First-principles data

hexagonal SrCuAs (#194), missing copper atom (v<sub>Cu</sub>), in the growth limit that most favours this defect | r2SCAN with HSE06 band edges | formation energy at the VBM for charge state 0 -0.04 eV | formation energy at the VBM for charge state -1 -0.04 eV
orthorhombic SrY<sub>2</sub>S<sub>4</sub> (#62), fluorine atom occupying a sulfur lattice site (F<sub>S</sub>), 4c site (0.48, 0.25, 0.28), most favorable growth conditions for this defect | r2SCAN with HSE06 band edges | formation energy at the VBM for charge state +1 -1.79 eV | formation energy at the VBM for charge state 0 0.94 eV